Crystal	Space group	Theory	Result
AsGdO<sub>3</sub>	P2<sub>1</sub>/c, No. 14	r2SCAN	m(Gd) 6.90 μ_B
Br<sub>9</sub>Cs<sub>3</sub>KV<sub>2</sub>	C2/m, No. 12	r2SCAN+U+rVV10	energy above the ground-state hull 58 meV per atom; calculated density 4.21 g/cm^3
AgCu<sub>3</sub>	C2/m, No. 12	r2SCAN	CIELAB lightness 86; CIELAB a* 3; CIE b* 9; C* (CIELAB color) 9
AlCrSe3	Pnma	r2SCAN	electron m* (∥ c) 1.2 mₑ; m<sub>e</sub>*[010] 1.7 mₑ; electron effective mass along the a axis 2.7 mₑ